First-principles data

magnesium mercury selenide MgHg3Se4 (P-43m, No. 215), (100) face, a half-occupied layer of Hg termination above 2 Se, from the bulk band edges; DFT-HSE06; EA 5.13 eV
GeAs2O4 (P2_1/c, No. 14), erbium atom occupying a germanium lattice site; DFT-HSE06 (remark: 4f levels left out); ε(+/0) − Ev 2.30 eV; donor ionization energy (+/0) 1.68 eV; acceptor ionization energy (0/−) 2.42 eV; Ec − ε(0/−) 1.56 eV
double perovskite Sr2ScTaO6 (P2_1/c, No. 14), lithium atom occupying a strontium lattice site; DFT-HSE06; ε(+/−) − Ev 0.80 eV; Ec − ε(+/−) 4.30 eV
wurtzite AlN (P63mc), O on N's site next to Zn on Al's site; DFT-r2SCAN; ε(+/0) − Ev -0.08 eV
magnesium scandium sulfide(100) surface (Fd-3m, No. 227), a half-occupied layer of Mg termination above 2 S, from the bulk band edges; DFT-r2SCAN; ionization potential (IP) 5.99 eV
AgGa2AsSe2 (I-4m2, No. 119), gadolinium atom occupying a silver lattice site; DFT-HSE06 (remark: further charges may be stable; 4f levels left out); ε(2+/+) − Ev 0.87 eV; Ec − ε(2+/+) 0.04 eV; ε(+/0) − Ev 0.90 eV; donor ionization energy (+/0) 0.01 eV
Sr-Mg-In compound SrMgIn3 (I-4m2, No. 119), neutral magnesium-site vacancy, Mg-rich; DFT-r2SCAN; unrelaxed defect formation energy 1.04 eV
La2Pt4CuSi3 (P-4m2), (112) surface, ending in PtSi over La2Pt2CuSi; DFT-r2SCAN; mean tensile surface stress (τ11 + τ22)/2 1.5 N/m